Computed values

| Formula | Symmetry | Method | Magnetic moment [Bohr magnetons per atom] |
|---|---|---|---|
| Ba2Re2O9 | #129 | GGA-PBEsol | 0.00 |
| LiSrPbReO6 | #146 | r²SCAN | 0.00 |